Calculated properties

According to rev-vdW-DF2//r2SCAN+rVV10, the etch step (*Ge)2(*GeH)Ge(NH2) + HF(g) → (*Ge)2GeF(NH2) + *GeH2 (HF breaking the Ge-Ge dimer bond) on Ge(100)-(2×1), with one H on each dimer atom (1.28 nm² cell) (remark: not checked against measurements) has an initial-state adsorption energy Ead (negative for binding) of -0.75 eV and a ΔE (separated reactants → product) of -0.50 eV.

According to ωB97M-V//ωB97X-D3(BJ), electron-impact ion-pair formation from gas-phase TeCl(NiPr2) giving Te(NiPr2)⁺ and Cl⁻ (remark: not checked against measurements; a ground state's spin is unsure; spin-contaminated) has a thermochemical threshold Eth(0 K) of 6.33 eV.

According to RPBE//rev-vdW-DF2, Si2H6 adsorbed on Si-terminated CoSi2(111) precovered with 2.7 (Cp) per nm² (surface cell area 1.49 nm²) (remark: the same calculation in rev-vdW-DF2 missed its lab check on clean surfaces; the search may have missed a lower arrangement of the layer; the clean surface's cell may differ in width) has a change in E_ads with respect to the pristine surface (positive = less strongly bound) of 0.06 eV.

At the HSE06 level, a potassium interstitial in tetragonal perovskite BaTiO3 (remark: the perfect host is probably unstable at 0 K; a lower state may be missing; this method missed its lab check) shows an upper limit of the stable charge-state range of 1 e and a minimum stable charge state of 0.00 e.

According to r2SCAN+rVV10, Hf/1H-MoSe2 free-standing monolayer with a four-Se vacancy cluster made of two adjacent empty columns (one Hf atom) (at its final position after adsorption) (remark: this method missed its lab check) has an absolute out-of-plane displacement from the sheet mid-plane of 1.79 Å.

According to ωB97X-D3(BJ), the reaction of MoO2F2 with Si2Cl6 to form MoO2(SiCl3)F and SiCl3F in the gas phase (remark: a species has a lower, rearranged form) has a ΔSr(T = 298 K, P = 1 bar) of 18.0 J/(mol K) and a zero-point energy correction to the reaction enthalpy of 0.3 kJ mol⁻¹.

At the r²SCAN level, S on O's site next to a vacancy of O in β-Ga2O3 (space group C2/m) (on the O site with 3 Ga neighbours at a mean 1.91 Å and the O site with 4 Ga neighbours at a mean 2.01 Å, net spin 1 μB at charge +3 and 0 μB at charge +2) (remark: one charge is never the lowest (negative U); the same atoms are lower as another defect; the pair isn't bound at some charges; one charge would lose its carrier to a band; the host also self-traps holes; such barriers missed their lab check, and real ones can be far lower) shows a ΔEb for hole capture, q = +2 (classical, from potential energy curves along the configuration coordinate) of 0.41 eV.

According to r²SCAN, an O atom (bonded to 3 In and 1 Ga; 2.57 Å from the defect) at an O vacancy with one H 2.8 Å away (charge -1; as H on metal; the missing O was bonded to 2 In and 2 Ga; the metals nearest to the vacant site are In at 1.8 Å, Ga at 1.9 Å, In at 2.2 Å, Ga at 2.5 Å and Ga at 3.6 Å) in In-Ga-O in the amorphous phase (In:Ga at. ratio 2:1) (remark: such values missed their lab check; a learned potential made the glass; metals trap two of the electrons, and in HSE06 such forms are almost never as stable as charge +1; includes a lasting rearrangement of the glass) has a ¹⁷O C_Q of -3.04 MHz and a quadrupole asymmetry parameter η of 0.70.

At the DD-PBE0 on HSE06 geometries level, oxygen-site tellurium in alpha-quartz SiO2 (charge +1, spin 1/2, about C1 symmetry, nucleus: Si with 3 O at 1.59 to 1.60 Å and 1 Te at 2.47 Å, 2.47 Å from the atom with the most spin, mean of 2 alike) shows a N↑ − N↓ in the atom's Voronoi cell of 0.001 electrons.

At the transition-state theory on rev-vdW-DF2//r2SCAN+rVV10 level, the reaction O-GaMe2* + H2O → O-GaMe(OH)* + CH4 (co-reactant's ligand exchange; following O-H* + GaMe3 → O-GaMe2* + CH4; the grafted Ga is bonded to one O and one OH of the surface) on hydroxylated Al2O3(0001) of the α phase, with 15.3 bridging OH groups per nm² (1.37 nm² supercell) (remark: r2SCAN+rVV10 missed its lab check on barriers) shows a common logarithm of the reaction rate in s⁻¹ per open site under 1 Torr of reactant gas at 100 °C of -3.1, a common logarithm of the reaction rate in s⁻¹ per open site under 1 Torr of reactant gas at 200 °C of -2.0, a common logarithm of the reaction rate in s⁻¹ per open site under 1 Torr of reactant gas at 300 °C of -1.2, a common logarithm of the reaction rate in s⁻¹ per open site under 1 Torr of reactant gas at 400 °C of -0.7, a log10 of the rate constant (s⁻¹) for reaction from the adsorbed state at 100 °C of -0.3 and a log10 of the rate constant (s⁻¹) for reaction from the adsorbed state at 200 °C of 2.6.

According to PBE0-D3(BJ)//ωB97X-D3(BJ), the gas-phase silylation Sc(Me-amd)3 + SiH4 → Sc(Me-amd)2(SiH3) + HMe-amd (HMe-amd: N,N'-dimethylacetamidine, Me-amd: N,N'-dimethylacetamidinate) (remark: not checked against measurements; the saddle lies below the separated products) has a ΔH‡(298 K) relative to separated reactants on the singlet surface of 79.2 kJ mol⁻¹.

According to r²SCAN, an O atom (bonded to 3 In and 1 Ga at 1.88 to 2.32 Å) in In-Ga-O in the amorphous phase (In:Ga at. ratio 1:1) (melt-quench model no. 7, without defects) (remark: such values missed their lab check; a learned potential made the glass) has a ¹⁷O C_Q of -2.97 MHz and a quadrupole asymmetry parameter η of 0.48.

According to ωB97M-V/SMD//B3LYP-D4, the aqueous reaction of OH⁻ and N(CH3)4⁺ with Si(NH2)2(OH)-N(SiH3)2 (a model cluster for Si3N4) that breaks the Si–N bond (3 additional explicit water molecules, 1 M preassociated etchant, associative pathway) (remark: this method missed its lab check) has an electronic energy of the reactant complex relative to the isolated reactants of -83.6 kJ mol⁻¹, an electronic energy of TS1 (Si–O bond formation and H transfer) relative to the separated reactants of -26.8 kJ mol⁻¹, a relative electronic energy of the adduct intermediate (separated reactants set to zero) of -74.5 kJ mol⁻¹, an electronic energy of the second transition state (Si–N bond breaking with hydrogen transfer) with respect to the isolated reactants of -35.5 kJ mol⁻¹ and an electronic energy of the post-reactive complex measured from the reactants at infinite separation of -96.6 kJ mol⁻¹.

According to HSE06, As on Ga's site next to Sn on Ga's site in zinc-blende GaAs (space group F-43m) (charge 0, spin 1/2, about Cs symmetry, nucleus: As with 3 As at 2.51 Å, part of the defect and with the most spin) has an eQV_zz/h at the ⁷⁵As nucleus of -211 MHz, a η of 0.01, a N↑ − N↓ in the atom's Voronoi cell of 0.350 electrons, an atomic s spin population ρs (PAW sphere) of 0.050 electrons, a p-projected spin magnetization within the atom's PAW sphere of 0.166 electrons and a d-orbital spin population in the atom's PAW sphere of 0.002 electrons.

At the level of a mean-field microkinetic model on rev-vdW-DF2 (worse than guessing on published processes), three-step thermal ALD of WSi2 with W(C6H6)2, SiCl4 and H2 pulses, in that order, on Si-terminated tetragonal WSi2(112) (doses: 10 Pa for 2 s then 100 Pa for 10 s then 100 Pa for 10 s, with 5 s purges) (remark: this model missed its lab check; the model has no sink for the precursor's carbon, so any that stays limits growth; some by-products' volatility is assumed; no growth of WSi2; that may be false, as this functional puts deposition too far uphill; the lack of growth may be false, as a ligand can't leave in the model) shows a net areal density of Si atoms added per cycle at 100 °C of 0.00 atoms/nm² and a net areal density of W atoms added per cycle at 100 °C of 0.00 atoms/nm².

At the PBEsol level, Co diffusion along the coincidence interface of Cu(111) with C-terminated 3C-SiC(-1-1-1) (matched at 13:9 surface cells, rotated by 13.9°, SiC strained by -1.4% and -1.4%) (remark: the same calculation in r2SCAN missed its lab check; an idealized interface) shows an energy of the segregated solute minus that at its most stable site in bulk Cu of -0.14 eV.